formula & space group & theory & remark & result \\
\hline
HgZnCdSe3 & Cc & r2SCAN meta-GGA & - & directionally averaged hole effective mass (harmonic mean) 0.176 m₀; maximum phonon frequency at Γ (simulation cell) 207.2 cm⁻¹; ΔH$_{mix}$ relative to HgZn$_2$Se$_3$ (Cc) and HgCd$_2$Se$_3$ (Cc) 1.971 meV/atom \\
SrN$_3$I & P2$_1$/m, no. 11 & DFT (PBEsol) & doubtful & directionally averaged hole effective mass (harmonic mean) 0.802 m₀ \\
Sn$_2$Cs$_2$BrCl$_5$ & Cm, no. 8 & DFT-LDA & - & directionally averaged hole effective mass (harmonic mean) 0.818 m₀ \\
YSeF & P63mc & SCAN & - & directionally averaged hole effective mass (harmonic mean) 1.637 m₀ \\
TaAg$_3$S$_3$Te & R3m, no. 160 & rev-vdW-DF2 & - & directionally averaged hole effective mass (harmonic mean) 0.690 m₀ \\
SrSF$_6$ & C2/m, no. 12 & DFT (PBEsol) & doubtful & directionally averaged hole effective mass (harmonic mean) 1.656 m₀ \\
PbLi$_2$K$_2$O$_4$ & C2/m, no. 12 & DFT (PBEsol) & doubtful & directionally averaged hole effective mass (harmonic mean) 2.809 m₀ \\
ScInAu$_2$Se$_3$S & P1, no. 1 & r²SCAN-L & doubtful & directionally averaged hole effective mass (harmonic mean) 0.916 m₀ \\